reaction Ni(iPr-amd)2* → Ni(iPr-amd)* + iPr-amd* on Ni/Si-terminated NiSi(111) precovered with 3.9 CH3 per nm², 1.54 nm² cell, iPr-amd: N,N'-diisopropylacetamidinate / harmonic transition-state theory on rev-vdW-DF2 (remark: this method missed its lab check on clean surfaces' barriers; an adsorbed state may be short-lived; the surface itself rearranges; the layer rearranges into a higher form than its reference, and a lower one may exist; a lower path may have been missed; may be too fast, as any rise to the separated fragments isn't counted) / decadic logarithm of the forward rate coefficient in s⁻¹ at 200 °C 4.1 / decadic logarithm of the forward rate coefficient in s⁻¹ at 300 °C 4.7 / decadic logarithm of the forward rate coefficient in s⁻¹ at 400 °C 5.1
the reaction H2* → 2 H* on Al/Sc-terminated Al3Sc(111) precovered with 4.3 N(CH3)2 per nm², 1.16 nm² cell / harmonic transition-state theory on r2SCAN+rVV10//rev-vdW-DF2 (remark: the same calculation in rev-vdW-DF2 missed its lab check on clean surfaces' barriers) / decadic logarithm of the forward rate coefficient in s⁻¹ at 200 °C 8.4 / decadic logarithm of the forward rate coefficient in s⁻¹ at 300 °C 9.1 / decadic logarithm of the forward rate coefficient in s⁻¹ at 400 °C 9.6 / log10 k_b (s⁻¹ per site, unit coverages) at 300 °C 5.8 / base-10 logarithm of the reaction probability per incident gas molecule at 300 °C, if not blocked by the layer -2.8
ALD surface step H2O2* + Cl* → OOH* + HCl* on Rh(111) with 6.0 nm⁻² of preadsorbed Cl, A = 1.01 nm² / harmonic transition-state theory on optB88-vdW//rev-vdW-DF2 (remark: the same calculation in rev-vdW-DF2 missed its lab check on clean surfaces' barriers; an adsorbed state may be short-lived; only an estimate, as no saddle converged) / base-10 logarithm of the per-site forward rate constant in s⁻¹ at 200 °C and unit coverages 3.4 / base-10 logarithm of the per-site forward rate constant in s⁻¹ at 300 °C and unit coverages 4.8 / base-10 logarithm of the per-site forward rate constant in s⁻¹ at 400 °C and unit coverages 5.8 / log10 k_b (s⁻¹ per site, unit coverages) at 300 °C 12.6
reaction Pt(MeCp)(CH2)(CH3)2* → Pt(MeCp)(CH3)2* + CH2* on Si-terminated PtSi(011) (axes b < a < c) / harmonic transition-state theory on RPBE//rev-vdW-DF2 / decadic logarithm of the forward rate coefficient in s⁻¹ at 200 °C 6.4 / decadic logarithm of the forward rate coefficient in s⁻¹ at 300 °C 7.6 / decadic logarithm of the forward rate coefficient in s⁻¹ at 400 °C 8.4 / log10 k_b (s⁻¹ per site, unit coverages) at 300 °C 5.2
surface reaction NiCl(ads) → Ni(ads) + Cl(ads) on Al-terminated NiAl(100) / harmonic transition-state theory on r2SCAN+rVV10//rev-vdW-DF2 (remark: the same calculation in rev-vdW-DF2 missed its lab check on barriers) / decadic logarithm of the forward rate coefficient in s⁻¹ at 200 °C 8.2 / decadic logarithm of the forward rate coefficient in s⁻¹ at 300 °C 9.0 / decadic logarithm of the forward rate coefficient in s⁻¹ at 400 °C 9.5 / log10 k_b (s⁻¹ per site, unit coverages) at 300 °C 9.6
reaction NH* + O* → OH* + N* on Si-terminated CoSi2(111) precovered with 9.9 N per nm², A = 1.12 nm² / harmonic transition-state theory on RPBE//rev-vdW-DF2 (remark: the surface itself rearranges; the layer rearranges into a higher form than its reference, and a lower one may exist; an adsorbed state may be short-lived; the program warned about an electronic state; may include a further rebuilding of the surface; a lower minimum lies just before the saddle) / base-10 logarithm of the per-site forward rate constant in s⁻¹ at 200 °C and unit coverages 9.8 / base-10 logarithm of the per-site forward rate constant in s⁻¹ at 300 °C and unit coverages 10.5 / base-10 logarithm of the per-site forward rate constant in s⁻¹ at 400 °C and unit coverages 10.9
surface reaction cyclo[C(CH3)(SiI)CHCHCHCH]* → (MeCp)* + SiI* on the Sc/Si-terminated ScSi(010) slab, axes labelled so that c < a < b / harmonic transition-state theory on optB88-vdW//rev-vdW-DF2 (remark: the same calculation in rev-vdW-DF2 missed its lab check on barriers; the path may rise further; the barrier may be far too high, as the path may not begin at the reactant's lowest pose; only an estimate, as no saddle converged; further bonds break past the saddle) / decadic logarithm of the forward rate coefficient in s⁻¹ at 200 °C 4.3 / decadic logarithm of the forward rate coefficient in s⁻¹ at 300 °C 5.8 / decadic logarithm of the forward rate coefficient in s⁻¹ at 400 °C 6.9 / log10 k_b (s⁻¹ per site, unit coverages) at 300 °C -21.2
reaction Ti(CH3CH(CH3)O)* → Ti(CH3CH(CH2)O)* + H* on Si/Ti-terminated Ti5Si3(0001) / harmonic transition-state theory on optB88-vdW//rev-vdW-DF2 (remark: the same calculation in rev-vdW-DF2 missed its lab check on barriers; the program warned about an electronic state) / decadic logarithm of the forward rate coefficient in s⁻¹ at 200 °C 6.9 / decadic logarithm of the forward rate coefficient in s⁻¹ at 300 °C 7.9 / decadic logarithm of the forward rate coefficient in s⁻¹ at 400 °C 8.6 / log10 k_b (s⁻¹ per site, unit coverages) at 300 °C -5.0
reaction Al(CH3)3* → Al(CH3)2* + CH3* on the Al/Rh termination of RhAl(110) precovered by Cl at 5.9 per nm², A = 1.01 nm² / harmonic transition-state theory on rev-vdW-DF2 (remark: this method missed its lab check on clean surfaces' barriers; the layer rearranges into a higher form than its reference, and a lower one may exist) / decadic logarithm of the forward rate coefficient in s⁻¹ at 200 °C 11.1 / decadic logarithm of the forward rate coefficient in s⁻¹ at 300 °C 11.5 / decadic logarithm of the forward rate coefficient in s⁻¹ at 400 °C 11.8 / log10 k_b (s⁻¹ per site, unit coverages) at 300 °C 7.3 / base-10 logarithm of the reaction probability per incident gas molecule at 300 °C, if not blocked by the layer -1.1
CH3CH(CH3)OH* → CH3CH(CH3)O* + H* on Ru(0001) precovered with 2.9 CH2CHCH2/nm², A = 1.02 nm² / harmonic transition-state theory on rev-vdW-DF2 (remark: this method missed its lab check on clean surfaces' barriers; may be too fast, as any rise to the separated fragments isn't counted) / decadic logarithm of the forward rate coefficient in s⁻¹ at 200 °C 9.9 / decadic logarithm of the forward rate coefficient in s⁻¹ at 300 °C 10.4 / decadic logarithm of the forward rate coefficient in s⁻¹ at 400 °C 10.8
the reaction MoCp(CO)2(NO)* → MoCp(CO)2* + NO* on Mo(321) precovered with 6.6 CO per nm², 1.67 nm² cell / harmonic transition-state theory on r2SCAN+rVV10//rev-vdW-DF2 (remark: the same calculation in rev-vdW-DF2 missed its lab check on clean surfaces' barriers; the saddle has no imaginary mode on a rigid slab; the layer rearranges into a higher form than its reference, and a lower one may exist; may be too fast, as any rise to the separated fragments isn't counted) / decadic logarithm of the forward rate coefficient in s⁻¹ at 200 °C 3.0 / decadic logarithm of the forward rate coefficient in s⁻¹ at 300 °C 4.7 / decadic logarithm of the forward rate coefficient in s⁻¹ at 400 °C 6.0 / base-10 logarithm of the reaction probability per incident gas molecule at 300 °C, if not blocked by the layer 0.0
reaction CuI* + Al* → AlI* + Cu* on Al/Cu-terminated θ-CuAl2(101) / harmonic transition-state theory on r2SCAN+rVV10//rev-vdW-DF2 (remark: the same calculation in rev-vdW-DF2 missed its lab check on barriers) / base-10 logarithm of the per-site forward rate constant in s⁻¹ at 200 °C and unit coverages 6.9 / base-10 logarithm of the per-site forward rate constant in s⁻¹ at 300 °C and unit coverages 7.9 / base-10 logarithm of the per-site forward rate constant in s⁻¹ at 400 °C and unit coverages 8.6 / log10 k_b (s⁻¹ per site, unit coverages) at 300 °C 9.9
AlClF2(a) → AlF2(a) + Cl(a) on the Al-terminated (10-11) face of Ni2Al3 / harmonic transition-state theory on optB88-vdW//rev-vdW-DF2 (remark: the same calculation in rev-vdW-DF2 missed its lab check on barriers) / decadic logarithm of the forward rate coefficient in s⁻¹ at 200 °C 8.5 / decadic logarithm of the forward rate coefficient in s⁻¹ at 300 °C 9.3 / decadic logarithm of the forward rate coefficient in s⁻¹ at 400 °C 9.9 / log10 k_b (s⁻¹ per site, unit coverages) at 300 °C 10.6 / log10 γ at 300 °C, γ = reaction probability per gas-surface collision 0.0
elementary step CH3CCH* + * → CH2CCH* + H* on Ir(100) / harmonic transition-state theory on r2SCAN+rVV10//rev-vdW-DF2 (remark: the same calculation in rev-vdW-DF2 missed its lab check on barriers) / decadic logarithm of the forward rate coefficient in s⁻¹ at 200 °C 7.8 / decadic logarithm of the forward rate coefficient in s⁻¹ at 300 °C 8.7 / decadic logarithm of the forward rate coefficient in s⁻¹ at 400 °C 9.3 / log10 k_b (s⁻¹ per site, unit coverages) at 300 °C 5.8 / log10 γ at 300 °C, γ = reaction probability per gas-surface collision 0.0
Ta(CH3)3Cl2* → Ta(CH2)(CH3)2Cl2* + H* on the Al-terminated Al3Ta(110) surface with 7.2 CH3/nm² preadsorbed, A = 1.4 nm² / harmonic transition-state theory on optB88-vdW//rev-vdW-DF2 (remark: the same calculation in rev-vdW-DF2 missed its lab check on clean surfaces' barriers; the layer has a lower arrangement that the search missed; a lower path may have been missed; may be too fast, as any rise to the separated fragments isn't counted) / decadic logarithm of the forward rate coefficient in s⁻¹ at 200 °C -6.0 / decadic logarithm of the forward rate coefficient in s⁻¹ at 300 °C -3.0 / decadic logarithm of the forward rate coefficient in s⁻¹ at 400 °C -0.8 / base-10 logarithm of the reaction probability per incident gas molecule at 300 °C, if not blocked by the layer -16.3
the reaction Zr(CH3)2Cp2* + H* → Zr(CH3)Cp2* + CH4* on Si-terminated ZrSi2(021) (axes c < a < b) / harmonic transition-state theory on RPBE//rev-vdW-DF2 / base-10 logarithm of the per-site forward rate constant in s⁻¹ at 200 °C and unit coverages -4.3 / base-10 logarithm of the per-site forward rate constant in s⁻¹ at 300 °C and unit coverages -1.3 / base-10 logarithm of the per-site forward rate constant in s⁻¹ at 400 °C and unit coverages 0.8 / log10 k_b (s⁻¹ per site, unit coverages) at 300 °C -4.6
surface reaction MoO2Br2* + H* → MoO2Br* + HBr* on the Si-terminated Mo5Si3(110) surface / harmonic transition-state theory on r2SCAN+rVV10//rev-vdW-DF2 (remark: the same calculation in rev-vdW-DF2 missed its lab check on barriers; a much lower path may exist) / base-10 logarithm of the per-site forward rate constant in s⁻¹ at 200 °C and unit coverages -10.2 / base-10 logarithm of the per-site forward rate constant in s⁻¹ at 300 °C and unit coverages -5.8 / base-10 logarithm of the per-site forward rate constant in s⁻¹ at 400 °C and unit coverages -2.7 / log10 k_b (s⁻¹ per site, unit coverages) at 300 °C 4.7
the reaction Al(CH3CH(CH2)CH3)* → Al* + CH3CH(CH2)CH3* on Al/Cu-terminated η2-CuAl(001) (axes b < c < a) / harmonic transition-state theory on RPBE//rev-vdW-DF2 (remark: the barrier may be too low, as DFT didn't follow the whole path) / decadic logarithm of the forward rate coefficient in s⁻¹ at 200 °C 6.0 / decadic logarithm of the forward rate coefficient in s⁻¹ at 300 °C 7.1 / decadic logarithm of the forward rate coefficient in s⁻¹ at 400 °C 7.9 / log10 k_b (s⁻¹ per site, unit coverages) at 300 °C 7.4
reaction Ti(N(CH3)2)3(Cp)* → Ti(CH3NCH2)(N(CH3)2)2(Cp)* + H* on Si-terminated C54-TiSi2(111) precovered with 8.8 Cl per nm², A = 1.82 nm² / harmonic transition-state theory on optB88-vdW//rev-vdW-DF2 (remark: the same calculation in rev-vdW-DF2 missed its lab check on clean surfaces' barriers; the surface itself rearranges; the layer rearranges into a lower form than its reference; an adsorbed state may be short-lived; counts from the reactant's rearranged layer; may include a further rebuilding of the surface; only an estimate, as no saddle converged; may be too fast, as any rise to the separated fragments isn't counted) / decadic logarithm of the forward rate coefficient in s⁻¹ at 200 °C 8.6 / decadic logarithm of the forward rate coefficient in s⁻¹ at 300 °C 9.2 / decadic logarithm of the forward rate coefficient in s⁻¹ at 400 °C 9.5
reaction MoO(OH)Br2* → MoOBr2* + OH* on Mo/Si-terminated tetragonal MoSi2(110) / harmonic transition-state theory on rev-vdW-DF2 (remark: this method missed its lab check on barriers) / decadic logarithm of the forward rate coefficient in s⁻¹ at 200 °C 4.8 / decadic logarithm of the forward rate coefficient in s⁻¹ at 300 °C 6.0 / decadic logarithm of the forward rate coefficient in s⁻¹ at 400 °C 6.9 / log10 k_b (s⁻¹ per site, unit coverages) at 300 °C 7.4
reaction Hf(cyclo[CCHCHCHCH])Cp(NH)Cl* → HfCp(NH)Cl* + cyclo[CCHCHCHCH]* on Hf/N-terminated HfN(100) / harmonic transition-state theory on rev-vdW-DF2 (remark: this method missed its lab check on barriers; DFT didn't follow the whole path) / decadic logarithm of the forward rate coefficient in s⁻¹ at 200 °C 2.5 / decadic logarithm of the forward rate coefficient in s⁻¹ at 300 °C 4.1 / decadic logarithm of the forward rate coefficient in s⁻¹ at 400 °C 5.3 / log10 k_b (s⁻¹ per site, unit coverages) at 300 °C 6.4
surface reaction Si3H8* → SiH3SiH2SiH2* + H* on the Si-terminated MnP-type RhSi(011) surface (axes b < a < c) / harmonic transition-state theory on RPBE//rev-vdW-DF2 (remark: it probably has a faster way to split; the reactant is unbound in this method, so this means little) / decadic logarithm of the forward rate coefficient in s⁻¹ at 200 °C 12.8 / decadic logarithm of the forward rate coefficient in s⁻¹ at 300 °C 12.8 / decadic logarithm of the forward rate coefficient in s⁻¹ at 400 °C 12.9
the reaction CH3CH(CH3)OH* → CH3C(CH3)OH* + H* on Pt(111) / harmonic transition-state theory on rev-vdW-DF2 (remark: this method missed its lab check on barriers; further bonds break past the saddle) / decadic logarithm of the forward rate coefficient in s⁻¹ at 200 °C 9.8 / decadic logarithm of the forward rate coefficient in s⁻¹ at 300 °C 10.4 / decadic logarithm of the forward rate coefficient in s⁻¹ at 400 °C 10.8 / log10 k_b (s⁻¹ per site, unit coverages) at 300 °C 7.4 / log10 γ at 300 °C, γ = reaction probability per gas-surface collision -0.3
reaction cyclo[C(CH3)(SiH3)CHCHCHCH]* → cyclo[C(CH3)(SiH2)CHCHCHCH]* + H* on Si-terminated HfSi(210) (axes b < c < a) / harmonic transition-state theory on optB88-vdW//rev-vdW-DF2 (remark: the same calculation in rev-vdW-DF2 missed its lab check on barriers) / decadic logarithm of the forward rate coefficient in s⁻¹ at 200 °C 10.7 / decadic logarithm of the forward rate coefficient in s⁻¹ at 300 °C 11.0 / decadic logarithm of the forward rate coefficient in s⁻¹ at 400 °C 11.2 / log10 k_b (s⁻¹ per site, unit coverages) at 300 °C 12.5 / log10 γ at 300 °C, γ = reaction probability per gas-surface collision 0.0
dissociation of adsorbed SiH3CH3 into adsorbed SiH2CH3 and H on the Ni-covered, Si-terminated NiSi2(111) surface (15.6 Ni nm⁻²), A = 1.15 nm² / harmonic transition-state theory on RPBE//rev-vdW-DF2 / decadic logarithm of the forward rate coefficient in s⁻¹ at 200 °C 11.1 / decadic logarithm of the forward rate coefficient in s⁻¹ at 300 °C 11.3 / decadic logarithm of the forward rate coefficient in s⁻¹ at 400 °C 11.4 / log10 k_b (s⁻¹ per site, unit coverages) at 300 °C 13.1 / log10 γ at 300 °C, γ = reaction probability per gas-surface collision 0.0
the reaction RuCl2(CO)3* → RuCl(CO)3* + Cl* on Al-terminated RuAl(100) precovered with 5.6 CH3 per nm², 1.07 nm² cell / harmonic transition-state theory on RPBE//rev-vdW-DF2 (remark: the layer rearranges into a higher form than its reference, and a lower one may exist; may be too fast, as any rise to the separated fragments isn't counted) / decadic logarithm of the forward rate coefficient in s⁻¹ at 200 °C 4.5 / decadic logarithm of the forward rate coefficient in s⁻¹ at 300 °C 5.9 / decadic logarithm of the forward rate coefficient in s⁻¹ at 400 °C 6.9
the reaction SiHCl3* → SiHCl2* + Cl* on Ru/Si-terminated CsCl-type RuSi(110) precovered with 7.2 Cl per nm², 0.97 nm² cell / harmonic transition-state theory on r2SCAN+rVV10//rev-vdW-DF2 (remark: the same calculation in rev-vdW-DF2 missed its lab check on clean surfaces' barriers; the surface itself rearranges; the layer rearranges into a higher form than its reference, and a lower one may exist; DFT didn't follow the whole path) / decadic logarithm of the forward rate coefficient in s⁻¹ at 200 °C -6.6 / decadic logarithm of the forward rate coefficient in s⁻¹ at 300 °C -3.5 / decadic logarithm of the forward rate coefficient in s⁻¹ at 400 °C -1.3 / base-10 logarithm of the reaction probability per incident gas molecule at 300 °C, if not blocked by the layer -16.2
reaction TiCpCl3* + SiI3* → TiCpCl2* + SiClI3* on Si-terminated TiSi(210) (axes b < c < a) / harmonic transition-state theory on RPBE//rev-vdW-DF2 (remark: an adsorbate has partly split; a lower path, on which other bonds change too, may exist; a much lower path may exist; further bonds break past the saddle) / base-10 logarithm of the per-site forward rate constant in s⁻¹ at 200 °C and unit coverages 0.5
reaction Zr(CH3)Cp2* → Zr(CH3)(Cp)* + (Cp)* on Al-terminated D023-ZrAl3(110) / harmonic transition-state theory on rev-vdW-DF2 (remark: this method missed its lab check on barriers; the barrier may be far too high, as the path may not begin at the reactant's lowest pose) / decadic logarithm of the forward rate coefficient in s⁻¹ at 200 °C 5.0 / decadic logarithm of the forward rate coefficient in s⁻¹ at 300 °C 6.5 / decadic logarithm of the forward rate coefficient in s⁻¹ at 400 °C 7.5 / log10 k_b (s⁻¹ per site, unit coverages) at 300 °C 2.4
dissociation of Si(CH3)2(OC(CF3)(CHC(CF3)(O)))* into Si(CH3)(OC(CF3)(CHC(CF3)(O)))* and CH3* on Cu(111) / harmonic transition-state theory on r2SCAN+rVV10//rev-vdW-DF2 (remark: the same calculation in rev-vdW-DF2 missed its lab check on barriers) / decadic logarithm of the forward rate coefficient in s⁻¹ at 200 °C 2.5 / decadic logarithm of the forward rate coefficient in s⁻¹ at 300 °C 4.3 / decadic logarithm of the forward rate coefficient in s⁻¹ at 400 °C 5.6 / log10 k_b (s⁻¹ per site, unit coverages) at 300 °C 9.3
the reaction Si2Cl6* → 2 SiCl3* on Si-terminated TaSi2(10-12) precovered with 7.9 Cl per nm², 1.53 nm² cell / harmonic transition-state theory on rev-vdW-DF2 (remark: this method missed its lab check on clean surfaces' barriers; the surface itself rearranges; the layer rearranges into a lower form than its reference; an adsorbed state may be short-lived; the barrier may be too high, as the path starts above the reactants' lowest state; counts from the reactant's rearranged layer; the top may be too high, as its layer is in a higher form than the reactant's; may include a further rebuilding of the surface; DFT didn't follow the whole path; may be too fast, as any rise to the separated fragments isn't counted) / decadic logarithm of the forward rate coefficient in s⁻¹ at 200 °C -16.7 / decadic logarithm of the forward rate coefficient in s⁻¹ at 300 °C -11.8 / decadic logarithm of the forward rate coefficient in s⁻¹ at 400 °C -8.3